Calculated properties

## F interstitial in amorphous Ga-Zn-O (Ga:Zn = 1:2), average over sites
r2SCAN + transition-state theory results
remark: a learned potential made the glass; not checked against measurements; a lower hop is often missed; one hop doesn't show how mobile it is
log10 of the lowest-barrier hop rate per second, charge -1, F moving to another site, at 100 °C: 1.7
log10 of the lowest-barrier hop rate per second, charge -1, F moving to another site, at 250 °C: 4.9
log10 of the lowest-barrier hop rate per second, charge -1, F moving to another site, at 400 °C: 6.7

## F_i defect in amorphous In-Ga-Zn oxide, cation ratio In:Ga:Zn = 1:4:1, average over sites
HSE06 + transition-state theory with r2SCAN prefactors results
remark: a learned potential made the glass; not checked against measurements; a lower hop is often missed; one hop doesn't show how mobile it is
log10 of the lowest-barrier hop rate per second, charge -1, F moving to another site, at 100 °C: -2.0
log10 of the lowest-barrier hop rate per second, charge -1, F moving to another site, at 250 °C: 2.3
log10 of the lowest-barrier hop rate per second, charge -1, F moving to another site, at 400 °C: 4.7

## O vacancy holding one H in amorphous In-Si oxide (In:Si = 5:1), average over sites
HSE06 + transition-state theory with r2SCAN prefactors results
remark: a learned potential made the glass; not checked against measurements; in r2SCAN it would probably ionise first at some sites
log10(rate/s⁻¹) at T = 100 °C, metal-bound H hopping to another metal by the lowest-barrier path, charge +1: -4.9
log10(rate/s⁻¹) at T = 250 °C, metal-bound H hopping to another metal by the lowest-barrier path, charge +1: 0.3
log10(rate/s⁻¹) at T = 400 °C, metal-bound H hopping to another metal by the lowest-barrier path, charge +1: 3.2

## H_O (one H on an O site) in amorphous In-Si-Zn oxide with In:Si:Zn = 3:1:2, average over sites
r2SCAN + transition-state theory results
remark: a learned potential made the glass; not checked against measurements
log10 k_hop(100 °C) in s⁻¹, minimum-E_a transfer of H from a metal cation to a lattice oxygen giving OH, charge state +1: 0.4
log10 k_hop(250 °C) in s⁻¹, minimum-E_a transfer of H from a metal cation to a lattice oxygen giving OH, charge state +1: 4.1
log10 k_hop(400 °C) in s⁻¹, minimum-E_a transfer of H from a metal cation to a lattice oxygen giving OH, charge state +1: 6.2

## one Cl atom replacing one O atom in amorphous In-Ga-Zn oxide (In:Ga:Zn atomic ratio 1:1:4), average over sites
HSE06 + transition-state theory with r2SCAN prefactors results
remark: a learned potential made the glass; not checked against measurements; a lower hop is often missed; one hop doesn't show how mobile it is
log10 of the lowest-barrier hop rate per second, charge +1, Cl moving to another site, at 100 °C: -5.2
log10 of the lowest-barrier hop rate per second, charge +1, Cl moving to another site, at 250 °C: 0.0
log10 of the lowest-barrier hop rate per second, charge +1, Cl moving to another site, at 400 °C: 2.8

## interstitial molecular H2 in amorphous InGaZnO4, mean over sites next to voids
HSE06 + transition-state theory with r2SCAN prefactors results
remark: a learned potential made the glass; not checked against measurements
common logarithm of the H2 jump rate over the lowest barrier, per second, 100 °C, charge state 0: 1.6
common logarithm of the H2 jump rate over the lowest barrier, per second, 250 °C, charge state 0: 4.7
common logarithm of the H2 jump rate over the lowest barrier, per second, 400 °C, charge state 0: 6.5

## one F atom replacing one O atom in amorphous In-Ga-Zn oxide (In:Ga:Zn atomic ratio 5:1:6), average over sites
r2SCAN + transition-state theory results
remark: a learned potential made the glass; not checked against measurements; a lower hop is often missed; one hop doesn't show how mobile it is
log10 of the lowest-barrier hop rate per second, charge +1, F moving to another site, at 100 °C: -10.2
log10 of the lowest-barrier hop rate per second, charge +1, F moving to another site, at 250 °C: -3.6
log10 of the lowest-barrier hop rate per second, charge +1, F moving to another site, at 400 °C: 0.0

## interstitial H in amorphous In-Zn oxide (In:Zn = 2:1), mean over sites
HSE06 (relaxed in HSE06) + transition-state theory with r2SCAN prefactors results
remark: a learned potential made the glass; not checked against measurements; in r2SCAN it would probably ionise first at some sites; a larger cell would probably lower r2SCAN's barrier at some sites; leaves out hops that are too fast for the theory, which lowers the mean
log10(rate/s⁻¹) at T = 100 °C, metal-bound H hopping to another metal by the lowest-barrier path, charge -1: 0.1

## O vacancy holding one H in amorphous In-La oxide (In:La = 5:1), average over sites
HSE06 (relaxed in HSE06) + transition-state theory with r2SCAN prefactors results
remark: a learned potential made the glass; not checked against measurements; in r2SCAN it would probably ionise first at some sites
log10(rate/s⁻¹) at T = 100 °C, metal-bound H hopping to another metal by the lowest-barrier path, charge +1: -17.2
log10(rate/s⁻¹) at T = 250 °C, metal-bound H hopping to another metal by the lowest-barrier path, charge +1: -8.4
log10(rate/s⁻¹) at T = 400 °C, metal-bound H hopping to another metal by the lowest-barrier path, charge +1: -3.5

## O vacancy holding one H in amorphous In-Mg oxide (In:Mg = 5:1), average over sites
HSE06 (relaxed in HSE06) + transition-state theory with r2SCAN prefactors results
remark: a learned potential made the glass; not checked against measurements
log10 k_hop(100 °C) in s⁻¹, minimum-E_a transfer of H from a metal cation to a lattice oxygen giving OH, charge state +1: -0.8
log10 k_hop(250 °C) in s⁻¹, minimum-E_a transfer of H from a metal cation to a lattice oxygen giving OH, charge state +1: 3.2
log10 k_hop(400 °C) in s⁻¹, minimum-E_a transfer of H from a metal cation to a lattice oxygen giving OH, charge state +1: 5.4

## interstitial H in amorphous In-Sn oxide (In:Sn = 5:1), mean over sites
HSE06 (relaxed in HSE06) + transition-state theory with r2SCAN prefactors results
remark: a learned potential made the glass; not checked against measurements
base-10 logarithm of the transition-state-theory rate (per second) of the lowest-barrier proton migration step to another O, q = +1, 100 °C: 5.5
base-10 logarithm of the transition-state-theory rate (per second) of the lowest-barrier proton migration step to another O, q = +1, 250 °C: 7.6
base-10 logarithm of the transition-state-theory rate (per second) of the lowest-barrier proton migration step to another O, q = +1, 400 °C: 8.7

## O vacancy in amorphous In–Ga–Mg–O with a cation ratio In:Ga:Mg of 1:1:1, average over sites
HSE06 + transition-state theory with r2SCAN prefactors results
remark: a learned potential made the glass; not checked against measurements
log₁₀ Γ_v (Γ_v in s⁻¹), minimum-barrier vacancy hop, charge +2, T = 100 °C: 4.5
log₁₀ Γ_v (Γ_v in s⁻¹), minimum-barrier vacancy hop, charge +2, T = 250 °C: 7.0
log₁₀ Γ_v (Γ_v in s⁻¹), minimum-barrier vacancy hop, charge +2, T = 400 °C: 8.3